Computed values

| Formula | Symmetry | System | Theory | Remark | Result |
|---|---|---|---|---|---|
| CaNi2AlGa | I-4m2 | - | AM05 | - | electronic DOS in a window of about ±0.2 eV centered on the Fermi energy 0.592 states/eV per atom |
| La2NiHfO6 | R-3 | - | HSE | not the ground state | magnetization M 0.20 μ_B/atom |
| Ru2AgCu4 | R3m | - | r²SCAN | - | formation enthalpy 0.26 eV per atom |
| LaBi2O4Cl | P4/mmm | +1% biaxial strain in the (001) plane | PBEsol+D3(BJ)-ATM | - | effective mass of electrons 0.26 mₑ |
| GaIn3AlN5 | Imm2 | - | mTASK | - | effective mass of electrons 0.12 mₑ |
| Cu2CdGeTe4 | I-42m | - | B1WC | - | theoretical E_gap 0.67 eV |
| MnRh2In | P4/mmm | - | AM05 | - | electronic DOS in a window of about ±0.2 eV centered on the Fermi energy 0.717 states/eV per atom; mean Fermi velocity ⟨vF⟩ 2.384 10⁵ m/s; spin polarization near the Fermi level 68.44 %; largest local spin magnetic moment μ_spin 3.618 μB |
| chromium(III) selenide (Cr2Se3) | P-31c | +3% biaxial strain in the (0001) plane, other dimensions held | r²SCAN | - | magnetization M 1.20 μ_B/atom |
| Mg3Y2Co2 | Cmmm | +3.6% shear strain between [100] and [010] | BEEF-vdW | - | electronic DOS in a window of about ±0.2 eV centered on the Fermi energy 0.754 states/eV per atom; elastic strain energy 2.855 meV atom⁻¹; τ_shear 1.165 GPa |
| Sr2MnNbO6 | I4/m | - | HSE | - | largest local spin magnetic moment μ_spin 3.708 μB |
| CoNiSi2 | P21 | +2.4% biaxial strain in the (010) plane | GGA-PBEsol | - | average volume per atom 11.1 Å³ per atom |
| SrHfPb2O6 | P4mm | - | HSE | - | average volume per atom 14.6 Å³ per atom |
| In2Al2PSb3 | P-4m2 | - | r²SCANh | - | average volume per atom 29.6 Å³ per atom |
| C15H15N3O2 | P-1 | at 4 GPa | HISS | - | theoretical E_gap 1.90 eV |
| CoPd5 | R32 | -2% biaxial strain in the (0001) plane | GGA-PBEsol | - | magnetization M 0.65 μ_B/atom |
| NaSrHfNbO6 | F-43m | +3% biaxial strain in the (001) plane | GGA-PBEsol | - | theoretical E_gap 2.32 eV |
| PtAgCuAl | Pmmm | +1.6% biaxial strain in the (001) plane | GGA-PBEsol | - | average volume per atom 14.3 Å³ per atom |
| CaLaSe2 | P4/mmm | - | PBEsol+SOC | - | lowest optical-branch frequency at the BZ center (negative for an imaginary mode) 79.11 cm⁻¹ |
| HfZrNbSb | I4/mmm | on the lattice of ZrTiNbSb | HSE | - | theoretical E_gap 0.00 eV |
| Lu2Ge2O5 | P-3m1 | on the lattice of Sc2Ge2O5 | rev-vdW-DF2 | - | reflectivity R(λ = 589 nm) 24.32 %; n at 589 nm 2.899; k (589 nm) 0.344; n at 193 nm 1.999; k (193 nm) 1.465 |
| VCdI4 | C2/m | - | revTPSS | - | largest local spin magnetic moment μ_spin 2.568 μB |
| MgHgGe2P4 | I-4 | - | PET-OMAD-S (machine-learned potential) | - | B0 71 GPa |
| Hf4Ru3Zn | P4/mmm | at 2 GPa | r²SCAN | - | volumetric change -1.081 % |
| Sr2Cu2SiGe3 | Amm2 | - | PET-OMAD-S (machine-learned potential) | - | polycrystalline shear modulus in the Voigt-Reuss-Hill approximation 40.33 GPa; polycrystalline Young's modulus (Hill) 100.6 GPa; VRH Poisson's ratio 0.247; longitudinal wave velocity of the polycrystalline aggregate 4.558 km s⁻¹; speed of sound (shear waves, polycrystal) 2.642 km s⁻¹; Debye characteristic temperature from elastic data 323.2 K |
| LaScCu2O4 | P-3m1 | - | HSE | - | ρ 5.000 g/cc; average nearest-neighbor distance 1.941 Å; lattice parameter along the a axis 3.546 Å; c lattice constant 11.44 Å; average distance from the Sc site to its 6 nearest neighbors 2.232 Å |
| MnCoPdAu6 | Cm | - | r²SCAN+rVV10 | - | electronic DOS in a window of about ±0.2 eV centered on the Fermi energy 0.320 states/eV per atom; spin polarization near the Fermi level -14.93 %; largest local spin magnetic moment μ_spin 4.375 μB |
| FeTl5Cd | Ama2 | - | GAM | - | electronic DOS in a window of about ±0.4 eV centered on the Fermi energy 0.720 states/eV per atom; spin polarization near the Fermi level -44.72 %; largest local spin magnetic moment μ_spin 2.950 μB |
| MgCd2Hg2Se5 | C2221 | - | r²SCAN | - | average volume per atom 28.6 Å³ per atom |
| HAlS2 | Pmn21 | - | G0W0+BSE | doubtful | reflectivity R(λ = 589 nm) 15.91 %; n at 589 nm 2.327 |
| In5GaTe8 | I-4 | - | r²SCAN | - | formation enthalpy -0.35 eV per atom |
| SnPb2Se3 | P-3m1 | - | LAK | - | average volume per atom 30.7 Å³ per atom |
| TiPt2Se5Te | P3m1 | - | r²SCAN+rVV10 | - | electronic DOS in a window of about ±0.2 eV centered on the Fermi energy 0.163 states/eV per atom; polycrystalline shear modulus in the Voigt-Reuss-Hill approximation 24.25 GPa; polycrystalline Young's modulus (Hill) 60.07 GPa; second-order elastic constant C11 140.2 GPa; second-order elastic constant C12 43.08 GPa; second-order elastic constant C13 22.71 GPa |